With MACE-MPA-0 (machine-learned potential), we obtain for GaAlBP3 (P3m1) an isotropic shear modulus μ (Hill approximation) of 42.72 GPa, a Hill Young's modulus E_H of 110.6 GPa, an elastic tensor component C11 of 141.0 GPa, an elastic tensor component C12 of 59.78 GPa, an elastic tensor component C13 of 52.72 GPa and an elastic tensor component C33 of 199.8 GPa.
Calculations on AgInC4N4 (P-43m) (at 3 GPa) with DFT (LDA) yield a total (electronic + ionic) dielectric constant of 3.2.
Calculations on LiTaRuSi (F-43m) with DFT (LDA) yield a computed E_g of 0.44 eV.
With PBEsol+DMFT, we obtain for NbWGe2Si2 (Cmmm) a computed E_g of 0.00 eV.